First-principles data

oxygen adatom on the clean InP (110) surface, 0.68 adsorbates per nm²; r²SCAN+rVV10; q_ads (Bader, net): -1.43 e; E_vac(after adsorption) − E_vac(before adsorption): 0.25 eV; absolute value of the Hirshfeld magnetic moment on the adsorbate: 0.00 μB
gas-phase reaction SnF4 + H2O → SnF3(OH) + HF; ωB97M-V//PBE0-D3(BJ) (remark: not checked against measurements); ΔH_rxn at 298 K: 16.7 kJ/mol; ΔG_rxn at 298 K and 1 bar: 11 kJ/mol; ΔG_rxn at 500 K and 1 bar: 7 kJ/mol; ΔG_rxn at 700 K and 1 bar: 3 kJ/mol